compound & space group & theory & remark & result \\
\hline
ordered Cd0.5Zn0.5S & Ima2, No. 46 & HSE06@PBE & - & theoretical bandgap 2.32 eV \\
Si2GeO6 & C222, No. 21 & r2SCAN & doubtful & harmonic average of the effective mass of holes over crystal directions 2.992 m_e \\